crystal & system & functional & remark & lower-bound log₁₀ uptake-rate ratio, NiSi(010)/SiO2, at 400 °C & lower-bound log₁₀ uptake-rate ratio, NiSi(010)/SiO2, at 550 °C & upper limit of log10 of the uptake rate on NiSi(010) over that on SiO2 at 400 °C & upper limit of log10 of the uptake rate on NiSi(010) over that on SiO2 at 550 °C \\
\hline
bare NiSi(010), in the setting Pnma, whose b is the shortest axis versus amorphous SiO2 with 4.1 OH per nm² & initial uptake of MoCl5 after the inhibitor aniline (100 Pa; a full layer wherever it stays), precursor pressure at the surface 10 Pa & transition-state theory on rev-vdW-DF2//r2SCAN+rVV10 (no better than guessing on published processes) & this method missed its lab check on sticking probabilities; first steps on ideal surfaces, not a film's selectivity; one patch of a glass that a learned potential made; the limits are for a further step that takes 1 s or no time; the slab has a lower form; this approach missed its lab check on selectivity; uptake on NiSi(010) is rough; uptake on SiO2 may be too low & 0.3 & -2.2 & 2.5 & 2.8 \\